Task: estimate the DD-PBE0 on HSE06 geometries result for Ge on C's site next to O on C's site in C [Fd-3m] (charge +1, spin 1/2, about Cs symmetry, nucleus: Ge with 1 O at 1.77 Å and 3 C at 1.77 to 1.78 Å, part of the defect, 2.73 Å from the atom with the most spin) (remark: the isotropic part lacks core polarization).
Answer: a_iso(⁷³Ge) 1.13 MHz and anisotropic ⁷³Ge hyperfine coupling constant b (A∥ = a + 2b) -0.35 MHz

Q: What does harmonic transition-state theory on optB88-vdW//rev-vdW-DF2 give for dissociation of adsorbed AlI3 into AlI2* and I* on the Al/Rh-terminated (110) surface of RhAl at an I precoverage of 4.9 nm⁻² (surface cell area 1.01 nm²) (remark: the same calculation in rev-vdW-DF2 missed its lab check on clean surfaces' barriers; the barrier may be too high, as the path starts above the reactants' lowest state; any barrier to entering the layer is left out; no saddle, and the path may rise further; may be too fast, as any rise to the separated fragments isn't counted)?
A: The log10 of the reactive uptake coefficient at 300 °C, excluding site blocking by the layer is -3.5.

Task: estimate the hybrid DFT (HSE06) result for a nearest-neighbor Al(La)–Al(La) pair in hexagonal La2O3 [P-3m1, no. 164] (charge +1, spin 1/2, about C1 symmetry, nucleus: O with 4 La at 2.37 to 2.48 Å, 2.96 Å from the atom with the most spin).
Answer: ¹⁷O principal hyperfine coupling constant (smallest in magnitude) 1.14 MHz, oxygen-17 hyperfine interaction tensor eigenvalue with the middle absolute value 1.20 MHz, principal component of A(¹⁷O) with the largest absolute value -11.5 MHz and core spin-polarisation contribution to A_iso(¹⁷O) 3.44 MHz

Q: What does HISS give for a nearest-neighbor H(i)–Ge(Si) pair in 4H-SiC [P6_3mc, no. 186] (at the k site of Si, total magnetic moment 1 μ_B for q = 0 and 0 μ_B for q = -1) (remark: one charge is never the lowest (negative U); the pair isn't bound at some charges; such values missed their lab check)?
A: The relaxation energy in charge state 0, from the equilibrium geometry of charge state -1 is 0.75 eV, the dimensionless Huang–Rhys coupling constant S for the defect relaxing in charge state 0 from its charge -1 geometry is 11, the ħω_eff, charge state q = 0, along the 0/-1 configuration coordinate is 65 meV, the relaxation energy in charge state -1, from the equilibrium geometry of charge state 0 is 0.83 eV, the dimensionless Huang–Rhys coupling constant S for the defect relaxing in charge state -1 from its charge 0 geometry is 11 and the ħω_eff, charge state q = -1, along the 0/-1 configuration coordinate is 72 meV.